Simulation summary

clean RuAl(110) surface, C atom (in C2H6N; bonded to 3 H and N, and to Ru of the surface) of reacted Sn(NMe2)4 (split into C6H18N3Sn (on Al and Ru) and C2H6N (on Al and Ru)), surface coverage 1.00 nm⁻²; PBEsol ΔSCF on r²SCAN+rVV10 geometries (remark: not checked against measurements; other products may be lower); C 1s binding energy shift with respect to C bound to 3 H and one N in gas-phase TDMASn after adding the work function of the adsorbate-free surface: -0.83 eV
TiSi (space group Pnma), N trapped at a vacancy of Ti, N next to 2 Si and 3 Ti, including the vacancy's formation, N taken from N2 gas, removed Ti referred to the pure element; RPBE on rescaled r²SCAN geometries (remark: not checked against measurements); solution energy E_sol excluding zero-point energy: 3.42 eV; solution energy including r2SCAN zero-point energy: 3.43 eV
bcc W(100) with 8.1 C atoms per nm², deposited at random and annealed, mean of 2 samples, 161 Å² surface cell; PBEsol+SOC + Boltzmann transport (remark: the same calculation in r2SCAN missed its lab check; the bare face reconstructs in this cell); surface diffuseness 1 − p (0 = fully specular): 0.749; resistivity size-effect coefficient per surface, Δρ × t, thick-film limit: 15.14 μΩ cm nm
SiC (space group F-43m), recoiling C atom, bonded to 4 Si, 184-atom cell at 0 K, kicked about 3° off [111], 68° from pointing at a bonded neighbour, on a line that passes 1.6 Å from the Si atom 3.2 Å ahead, one trajectory after a recoil of 20.6 eV; r²SCAN molecular dynamics; PKA displacement at t = 2.47 fs: 0.44 Å; PKA displacement at t = 3.72 fs: 0.66 Å; PKA displacement at t = 5 fs: 0.87 Å; PKA displacement at t = 7.71 fs: 1.28 Å; PKA displacement at t = 10.72 fs: 1.67 Å; PKA displacement at t = 16.45 fs: 2.22 Å
gas-phase reaction WOCl4 + SiH4 → W(O)HCl3 + SiH3Cl; PBE0-D3(BJ) (remark: not checked against measurements); one-step enthalpic barrier at 298 K, measured from the isolated reactants: 74.3 kJ mol⁻¹; activation entropy at 298 K and 1 bar for a single step, relative to separated reactants: -136 J/(mol K)
bare β-Si3N4(10-10), surface N atom (bonded to 2 Si; level with the surface's top heavy atom; one of 6 alike); r²SCAN ΔSCF on r²SCAN+rVV10 geometries (remark: its lab check passed, but had no case like this); N 1s XPS binding energy on the vacuum scale with single-line experimental calibration: 400.91 eV; N 1s chemical shift referenced to the substrate's own N 1s line: -2.60 eV; initial-state contribution to the substrate-referenced nitrogen 1s binding-energy shift: -2.56 eV; N 1s XPS shift due to final-state effects, measured from the substrate's own peak: -0.04 eV
RuCl2(CO)2 adsorbed on O-precovered Ru(0001) with 9.8 O atoms per nm², in-plane cell area 1.02 nm²; RPBE//rev-vdW-DF2 (remark: the same calculation in rev-vdW-DF2 missed its lab check on clean surfaces); formation energy relative to Ru(s), CH4(g), H2O(g), HCl(g) and H2(g): 4.22 eV; weakening of adsorption relative to the clean surface (positive if weaker): 2.54 eV
O2 interstitial in amorphous In-Zn oxide with a cation ratio of In:Zn = 1:5, void-adjacent site average, EF = E_CBM, vs. O2(g); HISS (remark: a learned potential made the glass; not checked against measurements, and a related check on crystals missed; without dispersion; the sites that gave a value needn't be typical); formation energy in charge state 0: 1.46 eV